Simulation summary

## triclinic Ba6Mn5Cr2O3(PO4)(P2O7)5 [P1]
r²SCAN+U results
average volume per atom: 13.4 Å3/atom

## rhombohedral Rb4Ag13 [R-3m]
r²SCAN+rVV10 results
rigidity modulus: 14 GPa
E: 37 GPa

## orthorhombic YSn2Ge(010) surface [Cmcm]
r²SCAN results
E_vac − EF: 4.74 eV

## trigonal ZrTiTc [P3m1]
GGA-PBEsol results
magnetization M: 0.00 μB/atom

## triclinic AgGa5Se8 [P1]
r²SCAN+rVV10 results
heat of formation: -0.64 eV/atom

## Al3TaW3N8 [Cmcm]
r²SCAN results
ρ_calc: 10.65 g/cm³
cohesive energy per atom: 6.46 eV/atom

## monoclinic CsBiO2 [C2/c]
HSE results
calculated direct gap Eg^dir: 3.44 eV
calculated Eg (with SOC): 3.35 eV
ρ_calc: 6.13 g/cm³
formation energy with respect to competing phases: -21 meV/atom

## K2CaAu3As3 [P63/mmc]
r²SCAN results
rigidity modulus: 21 GPa
E: 54 GPa

## cubic Zn4TeO7(111) surface [F-43m]
r²SCAN results
remark: may be polar
surface energy: 1.08 J m-2

## GaPaO4 [P2/c]
r²SCAN results
rigidity modulus: 75 GPa
E: 198 GPa

## trigonal KZr2N3 [P-3m1]
HSE results
calculated electronic band gap: 2.69 eV

## monoclinic Ge7As5 [C2/m]
r²SCAN results
heat of formation: -0.04 eV/atom